DFT results

r²SCAN+rVV10 with HSE06 band edges gives an As interstitial (As_{i}) in leiteite As2O4Zn a no. of unpaired electrons for defect charge +3 of 0.00, a no. of unpaired electrons for defect charge +1 of 0.00, a no. of unpaired electrons for defect charge 0 of 1 and a no. of unpaired electrons for defect charge -1 of 0.00.